First-principles data

CeOs4P12 (Im-3) by revTPSS => bulk modulus K 188 GPa; vs measured: bulk modulus = 150 GPa (filled skutterudite, LaFe4P12 type, x-ray diffraction)
spinel MnFe2O4 by optB86b-vdW => bulk modulus K 160 GPa; vs measured: bulk modulus = 185 GPa (spinel)